Calculated properties

Q: What does DFT-r2SCAN give for Hf3 Si2 in P4/mbm, tetragonal?
A: The average volume per atom is 18 Å³/atom.

Task: estimate the DFT-HSE06 result for As6 Ca1 O24 Th4 in P1, triclinic.
Answer: calculated VBM–CBM gap 6.2 eV

Task: estimate the DFT-r2SCAN result for Ta2InC in P63/mmc.
Answer: average volume per atom 16 Å³/atom

Q: What does DFT-r2SCAN give for Hf1 Sc6 Se8 in Fm$\bar{3}$m, cubic?
A: The bulk modulus B is 79 GPa.

Task: estimate the r²SCAN+rVV10 result for a neutral Te vacancy in Y4As2Te3 in P-3m1 (Te-rich).
Answer: defect formation energy 2.2 eV

Q: What does DFT-r2SCAN give for Ge3 Ti1 Zr4 in I4/mcm, tetragonal?
A: The average volume per atom is 19 Å³/atom.

Task: estimate the DFT-r2SCAN result for PbNd6Ge2S14 in P3.
Answer: bulk modulus B 68 GPa

Q: What does DFT-r2SCAN give for C2 Hf1 Ti2 in R$\bar{3}$m, rhombohedral?
A: The bulk modulus B is 162 GPa.

Task: estimate the DFT-HSE06 result for ordered Ga$_{0.5}$Al$_{0.5}$BO$_3$ in R$\bar{3}$, rhombohedral.
Answer: average volume per atom 8 Å³/atom

Q: What does a fit to the RPA's screening (on r²SCAN's bands) give for Mg5 O15 Ta4 in P3, trigonal?
A: The inverse screening length is 1.40 Å⁻¹.

Task: estimate the DFT-r2SCAN result for the Mo1 N3 Ti1 V1(2$\bar{1}$$\bar{1}$3) surface in R3, rhombohedral.
Answer: surface energy γ 3.0 J/m²

Task: estimate the DFT-r2SCAN result for Cr1 O5 V2 in Cmcm, orthorhombic.
Answer: elastic shear modulus 89 GPa and Young modulus 233 GPa

Q: What does r²SCAN+rVV10 give for the Ba1 O2 Tl2(0001) surface in R$\bar{3}$m, rhombohedral?
A: The valence band maximum below the vacuum level is 5.1 eV.

Q: What does DFT-r2SCAN give for the Ge5 Pr2 Ru3(111) surface in P4/mnc, tetragonal?
A: The work function φ is 4.0 eV.

Q: What does DFT-r2SCAN give for Ag1 Br3 Ga1 H2 Si3 in P$\bar{1}$, triclinic?
A: The electron effective mass in the lightest direction is 0.28 m0, the m*$_e$ along the heaviest axis is 0.50 m0, the interband spacing to the next-higher band at the electron band edge is 0.40 eV, the closest approach in energy of the next band to the lowest conduction band in the vicinity of the CBM is 0.31 eV, the absolute CBM offset between spin channels is 0.00 eV and the lowest hole effective mass in any crystal direction is 0.34 m0.

Q: What does DFT-HSE06 give for Mg3 Mo2 O9 in Pnma, orthorhombic?
A: The calculated VBM–CBM gap is 5.0 eV.

Task: estimate the r²SCAN+rVV10 result for the Al3 Ir1 Te6(11$\bar{2}$1) surface in P$\bar{3}$1c, trigonal.
Answer: surface energy γ 0.4 J/m²

Task: estimate the DFT-HSE06 result for Br2 Cl2 Ge1 Mg2 Se1 in P3m1, trigonal.
Answer: calculated min. direct gap 3.00 eV and calculated band gap in the presence of spin-orbit coupling 2.75 eV

Q: What does r²SCAN, from the Fermi surface give for Hf2GaAl in Amm2?
A: The mean plasma frequency is 5.12 eV.

Task: estimate the DFT-HSE06 result for rocksalt ZnO in Fm$\bar{3}$m, cubic (remark: or more).
Answer: minimum vertical separation between the two lowest conduction bands near the CBM (HSE06) 3 eV and minimum direct CB1–CB2 splitting near the CBM (HSE06, up to 5 eV) 5.00 eV

Q: What does DFT-r2SCAN give for the Ba1 Cu4 Ni1(11$\bar{2}$0) surface in P$\bar{6}$m2, hexagonal (non-spin-polarized)?
A: The surface energy γ is 1.0 J/m².

Q: What does DFT-HSE06 give for Au1 Ga1 O2 in R$\bar{3}$m, rhombohedral?
A: The magnetic moment per atom is 0.0 μB/atom.

Task: estimate the DD-RSH-CAM result for Al1 Ge2 Hf3 La1 O18 Sr5 in Cm, monoclinic (against: GaN).
Answer: calculated E$_g$ (DD-RSH-CAM) 7.73 eV

Q: What does r²SCAN+rVV10 give for antifluorite Mg$_2$Sn?
A: The E$_{form}$ is -0.3 eV atom⁻¹.
Experiment gives it a formation enthalpy of -74 kJ/mol (fluorite type, from Mg and grey Sn).

Task: estimate the DFT-HSE06 result for Hf3 In4 O12 in P$\bar{1}$, triclinic (carriers: electrons).
Answer: m$_e$* (HSE06, lightest direction) 0.33 m0, maximum eigenvalue of the electron effective mass tensor at the HSE06 level 0.39 m0, assured m*$_{DOS}$,e (HSE06) 0.35 m0, HSE06 conduction-band complexity factor 1, assured N$_v$*K* for electrons (HSE06) 1 and minimum vertical separation between the two lowest conduction bands near the CBM (HSE06) 2.22 eV

Q: What does DFT (LDA) give for the (111) surface of ZrNi4Ge2 in P42/mnm (no spin)?
A: The work function φ is 4.6 eV.

Q: What does DFT-r2SCAN give for C1 O2 Sc3 in C2/c, monoclinic?
A: The magnetic moment per atom is 0.0 μB/atom.

Q: What does r²SCANh give for Ge1 P2 Sr1 in P4$_1$2$_1$2, tetragonal?
A: The E$_{form}$ is -0.7 eV atom⁻¹.

Task: estimate the r²SCAN+D4 result for La5Pt2Bi5 in P-3m1.
Answer: density ρ 9.36 g/cm³, signed distance to the hull of all other phases (positive above) 51 meV atom⁻¹ and density of states at the Fermi energy 0.09 per eV per atom

Q: What does DFT-r2SCAN give for the In2 O5 Sn1(001) surface in C2/c, monoclinic?
A: The surface energy γ is 1.4 J/m².

Task: estimate the DFT-r2SCAN result for Co3 Ni2 Y1 in P6/mmm, hexagonal.
Answer: largest local moment 1.87 Bohr magnetons, net magnetization 0.82 T, abs(P(E$_F$)) 68 % and min(E$_{non}$-FM) − E$_{FM}$ 26 meV per magnetic atom

Task: estimate the DFT-r2SCAN result for C4 Ta1 Ti1 W2 in P$\bar{3}$m1, trigonal.
Answer: E$_{form}$ -0.4 eV atom⁻¹